According to r2SCAN+D3(BJ), Bi2STe2 [#8] has a formation energy from the elements of -0.2 eV/atom.

According to MACE-MPA-0 (machine-learned potential), CoPdNi [P-3m1] has a formation energy from the elements of 0.1 eV/atom.

At the PBEsol level, Sr2ScTaO6 [P4/mmm] shows a formation energy from the elements of -3.2 eV/atom.

According to r²SCAN, NiCoMoSi6 [#44] (remark: doubtful: it includes the strain energy of another functional's geometry) has a formation energy from the elements of -0.2 eV/atom.

According to r²SCAN, ordered Zr0.5Ti0.5Si [#26] has a formation energy from the elements of -0.9 eV/atom.

At the rev-vdW-DF2 level, Hf2TiSe4Te2 [P3m1] shows a formation energy from the elements of -1.1 eV/atom.

According to optB86b-vdW, Ti4PdNi3Si4 [Pm] (remark: doubtful: it includes the strain energy of another functional's geometry) has a formation energy from the elements of -0.8 eV/atom.

At the PBE level, Ba2SnPbO6 [P4/mmm] (remark: doubtful: it includes the strain energy of another functional's geometry) shows a formation energy from the elements of -1.8 eV/atom.